{"formula": "gas-phase ion-pair formation e⁻ + AsH(NEtMe)2 → As(NEtMe)2⁺ + H⁻ + e⁻", "xc": "r²SCAN-D4//ωB97X-D3(BJ)", "remark": "not checked against measurements", "reaction threshold energy from thermochemistry at 0 K [eV]": 7.72}
{"formula": "V_O at the 180° domain wall parallel to (010) in the polar orthorhombic Pca2₁ phase of HfO2", "case": "with the tetragonal pattern reversed and the polar layers in register, which is locally Pbca, at -2% biaxial strain across the polar axis, charge +2, defect at (0.25, 0.75, 0.25) of the non-polar parent's cell, 3-fold O site, one defect per 52 Å² of wall, wall moving with oxygen crossing the cation plane", "xc": "LDA on r²SCAN+rVV10 geometries", "remark": "not checked against measurements; uncorrected for its images' field, which can attract the wall", "migration barrier for the domain-wall step through the defect, easier direction [eV]": 0.904, "domain-wall step barrier through the defect, harder direction [eV]": 1.015, "overall migration barrier of the domain wall past the defect in the easier direction [eV]": 1.073, "overall DW propagation barrier across the defect site (harder direction) [eV]": 1.073}